r²SCAN on HSE06 geometries run on α-quartz SiO2 in P3221, P on Si's site next to interstitial H, charge +1, spin 1/2, about C1 symmetry, nucleus: O with 2 Si at 1.62 Å, 3.22 Å from the atom with the most spin (remark: this charge is never the stable one) finished: quadrupole coupling eQVzz/h of ¹⁷O = -5.01 MHz, net spin on the atom (in its Voronoi cell) = 0.018 electrons
r²SCAN on HSE06 geometries run on alpha-aluminum oxide, Fe atom occupying an Al lattice site, charge +2, spin 3/2, about C3 symmetry, nucleus: O with 3 Al at 1.90 to 2.03 Å and 1 Fe at 1.91 Å, 1.91 Å from the atom with the most spin, mean of 3 alike finished: quadrupole coupling eQVzz/h of ¹⁷O = -5.11 MHz, net spin on the atom (in its Voronoi cell) = -0.009 electrons